Computed values

compound; space group; system; functional; remark; result
amorphous oxide with a metal composition of In:Ga:Zn = 1:3:2; -; O atom (neighbours Ga at 1.88 Å (which has 4 O), Ga at 1.91 Å (4 O), Ga at 1.96 Å (5 O)), sample 4, generated by quenching, no defect introduced, smeared by 1 eV, energy axis anchored to the peak position measured for ZnO; LAK with a full core hole on r2SCAN geometries; "not checked against measurements; a learned potential made the glass"; "σ_peak (O K-edge absorption, 1st of 3 peaks) 0.91 Mb; oxygen K-edge photoabsorption cross section at peak 2 of 3 1.10 Mb; O K-edge XAS peak height (absolute cross section, 3rd of 3 peaks) 0.36 Mb"
Mo(110), with half a layer of O in threefold hollows (2×1); -; "surface Mo atom (bonded to O and 10 Mo, and to Cl of the adsorbate; 1.1 Å below the adsorbate-free surface's top heavy atom; one of 2 alike) beside intact adsorbed AlCl3, coverage 0.89 per nm²"; r2SCAN ΔSCF on r2SCAN+rVV10 geometries; "its lab check passed, but had no case like this; at best metastable, as a reacted form is lower"; "Mo 3d5/2 BE (vs. EF, one-point calibration to experiment) 227.91 eV; Mo 3d5/2 relative binding energy (substrate line set to zero) 0.02 eV; Mo 3d5/2 XPS shift due to initial-state effects, measured from the substrate's own peak 0.19 eV; final-state term of ΔEB(Mo 3d5/2) relative to the substrate peak -0.17 eV"
reaction Ru(cyclo[CH2CHCHCHCHCH])* → Ru* + cyclo[CH2CHCHCHCHCH]* on Ru(0001) precovered with 9.8 O per nm²; -; lateral cell area: 1.02 nm²; r2SCAN+rVV10//rev-vdW-DF2; "the same calculation in rev-vdW-DF2 missed its lab check on clean surfaces' barriers; the barrier may be too high, as the path starts above the reactants' lowest state; the layer rearranges into a higher form than its reference, and a lower one may exist; DFT didn't follow the whole path"; transition-state energy relative to the adsorbed reactant 2.75 eV
bond-breaking attack of HF with HOAc on the Si–Si bond of the Si model cluster SiH₂(SiH₃)-SiH₃ in water; -; 3 additional explicit water molecules, 1 M preassociated etchant, associative pathway; ωB97M-V/C-PCM//B3LYP-D4; this method missed its lab check; "reactant-complex free energy at 25 °C, referenced to the free reactants 51.5 kJ mol⁻¹; relative Gibbs energy of the intermediate adduct (25 °C, separated reactants taken as zero) 100.3 kJ mol⁻¹; free-energy change at 25 °C on going from the separated reactants to the second transition state (in which Si–Si breaks and H is transferred) 113.1 kJ mol⁻¹; free energy of the product complex with respect to the isolated reactants at 25 °C -50.3 kJ mol⁻¹"
protolytic elimination of H₂ from AlH(CH₃)₂ + H₂O₂ to form Al(CH₃)₂(OOH) in the gas phase; -; -; ωB97M-V//ωB97X-D3(BJ); -; "enthalpy of reaction at 298 K -143.3 kJ mol⁻¹; molar Gibbs energy change on reaction at 100 °C and a pressure of 1 bar -125.2 kJ mol⁻¹; molar Gibbs energy change on reaction at 200 °C and a pressure of 1 bar -120.9 kJ mol⁻¹; molar Gibbs energy change on reaction at 300 °C and a pressure of 1 bar -116.9 kJ mol⁻¹; molar Gibbs energy change on reaction at 400 °C and a pressure of 1 bar -113.2 kJ mol⁻¹"
Si(100)-(2×1):Cl with one Cl per dimer atom; -; etch step (*Si)2(*SiCl)Si• + SF6(g) → (*Si)2(*SiCl)SiF + SF5(g) (the dangling bond taking F from SF6), 1.18 nm² slab model; transition-state theory on RPBE//r2SCAN+rVV10; "r2SCAN+rVV10 missed its lab check on barriers; semilocal DFT tends to lower or remove radicals' barriers"; "base-10 logarithm of the reaction rate in s⁻¹ per unoccupied site, starting from the gaseous reactant at 1 Torr and 25 °C -3.2; base-10 logarithm of the reaction rate in s⁻¹ per unoccupied site, starting from the gaseous reactant at 1 Torr and 250 °C -0.2; base-10 logarithm of the reaction rate in s⁻¹ per unoccupied site, starting from the gaseous reactant at 1 Torr and 600 °C 1.6"
gaseous BH3(NH3); -; name: amminetrihydridoboron; B2GP-PLYP-D3(BJ)//ωB97X-D3(BJ); not checked against measurements; "ionisation energy (vertical) 10.64 eV; adiabatic ionisation energy 9.12 eV"
the reaction SiH2Cl2* → SiH2Cl* + Cl* on Si-terminated Mo5Si3(110); -; -; harmonic transition-state theory on optB88-vdW//rev-vdW-DF2; "the same calculation in rev-vdW-DF2 missed its lab check on barriers; it probably has a faster way to split"; "log10 of the forward rate coefficient in s⁻¹ at 200 °C 1.1; log10 of the forward rate coefficient in s⁻¹ at 300 °C 3.1; log10 of the forward rate coefficient in s⁻¹ at 400 °C 4.6; log10 of the reverse rate constant in s⁻¹ at 300 °C, per site at unit coverages -5.0; log10 of the reactive sticking probability at 300 °C -2.5"
NiAl; Pm-3m, #221; interstitial sulfur (Sᵢ), alternative low-energy interstitial position, S with 4 Ni and 2 Al neighbours, 1.51 Å from the nearest Al site of the perfect lattice; DFT-r2SCAN; -; "q_Bader(S) -1.47 e; S Bader volume 15.9 Å3"
cation–anion codoped Pca2₁ Hf₀.₅Zr₀.₅O₂ (La on 6.25% of cation sites, F on 3.12% of anion sites); -; fully relaxed, single Hf₁₅Zr₁₅La₂O₆₂F₂ SQS; r2SCAN+rVV10; -; "volume/cation 34.35 Å3; mean polar shift of the anions from ideal fluorite positions 0.276 Å"
TiN(100) (bare) versus OH-terminated a-SiO₂ at 4.1 per nm²; -; "initial uptake of tricarbonyl(1,3-cyclohexadiene)ruthenium after the inhibitor butylphosphonic acid (100 Pa; a layer with a one-molecule gap in each cell wherever it stays), P_prec = 10 Pa"; transition-state theory on r2SCAN+rVV10 (no better than guessing on published processes); "this method missed its lab check on sticking probabilities; first steps on ideal surfaces, not a film's selectivity; one patch of a glass that a learned potential made; the slab has a lower form; this approach missed its lab check on selectivity; uptake on TiN(100) may be too low"; "log10 of the uptake rate ratio, TiN(100) versus SiO₂, 150 °C -27.5; log10 of the uptake rate ratio, TiN(100) versus SiO₂, 250 °C -22.6; log10 of the uptake rate ratio, TiN(100) versus SiO₂, 350 °C -19.3"
fluorinated In₂O₃(111) surface of the bixbyite phase at a F coverage of 3.4 nm⁻²; -; ligand transfer F* + Si(CH3)3(NMe2) → NMe2* + SiF(CH3)3, which hands NMe2 to a top In atom (originally bonded to 3 O and 3 F), A = 1.78 nm² per surface cell; RPBE//r2SCAN+rVV10; "not checked against measurements; includes a rearrangement after desorption; the product has a lower form"; desorption energy of the volatile product -1.05 eV
CdTe; F-43m, #216; calcium on a cadmium site at a coherent twin boundary (CTB) on (111), rotation twin, q = 0; DFT-r2SCAN; not checked against measurements; "E_seg at the site nearest the fault plane, negative for binding -0.019 eV; segregation energy at the lowest-energy site near the fault (negative = bound) -0.023 eV; change in fault energy per 1% of sites, estimated for a dilute random solid solution -0.3 mJ/m²"
amorphous oxide with a metal composition of In:Ga:Zn = 1:4:1; -; "O atom (bonded to 1 In and 2 Ga; 2.76 Å from the defect) at an O vacancy holding two H (charge +2; as one H on metal and a hydroxyl; the missing O was bonded to 1 In and 2 Ga; nearest metals Ga at 1.6 Å, Ga at 2.0 Å, In at 2.6 Å, Ga at 3.2 Å and Ga at 3.3 Å)"; DFT-r2SCAN; "not checked against measurements; a learned potential made the glass; without the cell's charged background, about 0.2 eV higher per unit of positive charge; with the core hole its sign may differ"; "initial-state contribution to the O 1s binding energy shift from the average over O atoms in the defect-free film 0.19 eV; initial-state O 1s core-level shift (CLS) from the same atom's binding energy in the pristine structure 0.00 eV"
ZnO in the wurtzite structure; -; fully relaxed cell; DFT-r2SCAN; the same calculation in HSE06 missed its lab check; theoretical energy gap 1.3 eV
adsorbed Cu 2-mer on clean rutile-type TiO₂(110); -; lowest-energy structure found, unreacted with the surface; DFT-PBEsol; "the same calculation in r2SCAN+rVV10 missed its lab check; depends on the slab's thickness"; "Eb/n relative to isolated adatoms (positive = attractive) 0.30 eV; E_(N−1) + E1 − EN (adsorbed clusters and isolated adatom) 0.61 eV; energy per atom relative to the bulk metal 1.63 eV; average binding energy per atom of the supported cluster, free-atom reference (positive = bound) 2.45 eV"
the aqueous cleavage of the Si-Si bond of Si(SiH3)2(OH)-SiH3 (a cluster model of silicon) by HF; -; no further explicit waters, etchant at 1 mol/L, direct path with no adduct; DLPNO-CCSD(T)/CBS//B3LYP-D4 plus ωB97M-V/SMD solvation; this method missed its lab check; "maximum Gibbs energy rise from the reactants or any minimum to a later transition state at 25 °C 177.0 kJ mol⁻¹; log₁₀(k_TST/s⁻¹) per bond (25 °C, [etchant] = 1 M) -18.2"
conversion of adsorbed NH₂ and adsorbed oxygen into adsorbed NH and adsorbed OH on W(110); -; -; rev-vdW-DF2; -; "transition-state N–H bond length for the bond being broken 1.40 Å; r(H···O) of the newly forming bond in the transition structure 1.20 Å; imaginary frequency of the transition state (magnitude, rigid slab) 1403 cm⁻¹; net Bader charge on the adsorbate in the activated complex -1.62 e; zero-point energy correction to the forward activation energy -0.17 eV"
10-cation-layer free-standing (11-20) slab of hexagonal wurtzite GaN (P63mc); -; with 4 adsorbed H₂O per face in a 29 Å² surface unit cell; one-shot HSE06 on r2SCAN+rVV10 orbitals and geometries; "not checked against measurements; some molecules are loosely bound and turn easily; sensitive to the arrangement of H; the k-mesh can miss a band edge"; electron affinity measured from the bulk EC to the mean of the two surface vacuum levels 2.84 eV
h-BN; P63/mmc; interstitial F; DFT-HSE06; -; "distance between F and its nearest neighbor B in the 0 charge state 1.47 Å; distance between F and its nearest neighbor B in the -1 charge state 1.44 Å"
the gas-phase reaction WF5(NiPr2) → WF5 + NiPr2; -; -; a collision-limit estimate on CCSD(T)//PBE0-D3(BJ); not checked against measurements; "log₁₀ of the upper-bound high-pressure-limit rate coefficient in s⁻¹ at 200 °C -13.1; log₁₀ of the upper-bound high-pressure-limit rate coefficient in s⁻¹ at 300 °C -7.2; log₁₀ of the upper-bound high-pressure-limit rate coefficient in s⁻¹ at 400 °C -3.0"
beta-Si₃N₄; -; aluminum–vacancy defect pair (Al_Si–V_N), charge +1, spin 1/2, on the N site with 3 Si at a mean 1.73 Å, about Cs symmetry, nucleus: Al with 3 N at 1.77 Å, part of the defect, 3.46 Å from the atom with the most spin; r2SCAN on HSE06 geometries; "this charge is never the stable one; the isotropic part lacks core polarization"; "²⁷Al isotropic hyperfine coupling constant 13.5 MHz; ²⁷Al anisotropic hyperfine constant b (A∥ = a + 2b) 3.72 MHz"
gas-phase dissociative electron attachment e⁻ + dmamp → CH2NMe2⁻ + Me2CO; -; parent molecule: 1-dimethylamino-2-methyl-2-propoxyl radical; B2GP-PLYP-D3(BJ)//ωB97X-D3(BJ); not checked against measurements; thermodynamic threshold energy at 0 K -0.08 eV
alpha-Al₂O₃; R-3c, #167; cobalt hopping between interstitial positions, path: the lowest for long-range travel within one plane, charge +1; DFT-r2SCAN; "the supercell may bias an open shell's anisotropy; not checked against measurements"; "rate of change of the diffusion barrier with equibiaxial tensile strain in the (001) plane -74 meV/%; lowest (signed) strain coefficient of the migration energy among orientations, under uniaxial tension along [100] -83 meV/%; max. dE_m/dε over orientations (uniaxial stress ∥ [100], tensile ε > 0) 11 meV/%"